Simulation summary

[r2SCAN] TiSi (Pnma, #62), freestanding 1.06-nm-diameter nanowire oriented along the [001] direction, 30 atoms per repeat, as Ti15Si15, in a competing spin state with moments of up to 0.85 μB that sum to 2.53 μB (remark: magnetic here, unlike the bulk, perhaps spuriously): total energy per 30-atom cell referenced to the spin configuration whose moments reach 0.84 μB and add up to 2.17 μB = 0.002 eV